Computed values

We ran PBEsol on SbFeO3 [R3c] (applied [11-20]–[0001] shear of +1.5%) and found that its mean distance to the nearest neighbour is 1.952 Å, its shortest distance from O to its first shell of neighbours is 1.918 Å and its longest distance from O to its first shell of neighbours is 2.168 Å.
When the lead tin germanide Pb4Sn3Ge [P-43m] is calculated with r²SCAN, the volume is 36.9 Å³ per atom.
We ran PBE on intermetallic Zr5CuPb3 [P6_3/mcm] and found that its lowest optical phonon at the zone centre (negative if imaginary) is 39.30 cm⁻¹.
We ran PET-MAD-S 1.6 (machine-learned potential) on TeSe [I4/mmm] and found that its formation energy is 0.11 eV per atom.
When MoSiC2 [P-4m2] (+2% biaxial strain in the (001) plane) is calculated with PBEsol, the lattice constant a is 3.178 Å, the lattice constant c is 4.680 Å, the density is 5.200 g/cm³, the mean distance to the nearest neighbour is 1.948 Å, the shortest distance from Mo to its first shell of neighbours is 2.029 Å and the longest distance from Mo to its first shell of neighbours is 2.029 Å.
When Mg3SiTe [Pmmm] is calculated with LDA (remark: without LO-TO splitting), the highest zone-center phonon is 511 cm⁻¹.
When LiBaGaP2 [I-4m2] (+1% uniaxial strain along [001]) is calculated with HSE06@PBE, the calculated band gap is 1.18 eV.
We ran LDA on the titanium tin selenide TiSnSe4 [P-3m1] and found that its bulk modulus is 41 GPa.
We ran PBE+U on the potassium zirconium vanadium oxide K4Zr3V2O12 [P-3m1] and found that its largest spin moment on one atom is 1.140 μB.
When the lithium tantalum niobium oxide Li2TaNbO6 [R3] ((0001)-plane biaxial strain: +1%) is calculated with PBEsol, the hole mass (harmonic mean over directions) is 1.957 m_e.
We ran HSE06@PBE on corundum-type Rh2O3 ((0001)-plane biaxial strain: -0.8%) and found that its calculated band gap is 2.00 eV. In the lab, unstrained Rh2O3 (corundum, R-3c) shows an optical gap of 1.22 eV (298 K, indirect, reflectance).
When the iridium cobalt germanide IrCoGe [P6_3/mmc] (under 12 GPa) is calculated with PET-MAD-S 1.6 (machine-learned potential), the volume is 12.1 Å³ per atom.
We ran optB88-vdW on Ti2Hf2C3N [R3m] (under 3 GPa) and found that its density of states within about 0.2 eV of the Fermi level is 0.179 states/eV per atom.
We ran PBE on WLaMgKO6 [F-43m] and found that its lattice constant a is 7.968 Å, its density is 6.329 g/cm³ and its mean distance to the nearest neighbour is 2.120 Å.
When Sn3GeO8 [P2] is calculated with MACE-MPA-0 (machine-learned potential), the volume is 11.6 Å³ per atom.
When the silver scandium selenide AgScSe2 [P4/mmm] is calculated with PBE, the formation energy is -0.94 eV per atom.